First-principles data

| Compound | System | Method | Remark | Result |
|---|---|---|---|---|
| Si(100)-(2×1), with one OH and one H on each dimer, and every OH on the same side of the row | C atom (in C3H9Si; bonded to 3 H and Si; one of 3 alike) of the adsorbed product of the step O-H* + SiMe3(NMe2) → O-SiMe3* + HNMe2, coverage 0.85 per nm² | r2SCAN ΔSCF on r2SCAN+rVV10 geometries | its lab check passed, but had no case like this; the product may have lower forms | C 1s XPS peak position on a binding-energy scale zeroed at the adsorbate-free surface's vacuum level and calibrated with one measured line 288.60 eV |
| 2H-MoSe2 (space group P63/mmc) with V replacing 2% of the Mo atoms (3.2×10²⁰ cm⁻³) | non-SOC calculation, bulk layered phase, ordered array of charge-neutral dopants, undoped lattice constants from r2SCAN+rVV10 | LAK on r2SCAN+rVV10 geometries | not checked against measurements | E_VBM − E_F 0.155 eV; E_CBM − E_F 1.187 eV |
| non-crystalline In-Zn oxide of metal composition In:Zn = 1:5 | O atom (bonded to 1 In and 3 Zn; to 2 In and 3 Zn without the defect; 3.09 Å from the defect) at an O vacancy (charge 0; the missing O was bonded to 3 In; nearest metals In at 1.8 Å, In at 1.9 Å, In at 2.3 Å, Zn at 3.1 Å and Zn at 3.2 Å) | LAK on r2SCAN geometries | such values missed their lab check; a learned potential made the glass | ¹⁷O quadrupolar coupling constant C_Q 3.77 MHz |
| RuAl(110) (clean surface) | C atom (bonded to 2 H, C and Al, and to Ru of the surface; C-C 1.53 Å, C-Al 2.01 Å, C-surface Ru 2.52 Å) of intact adsorbed AlEt3, adsorbed at an areal density of 1.00/nm² | RPBE ΔSCF on r2SCAN+rVV10 geometries | its lab check passed, but had no case like this | C 1s binding energy (referenced to the Fermi level, calibrated to one measured line) 283.46 eV |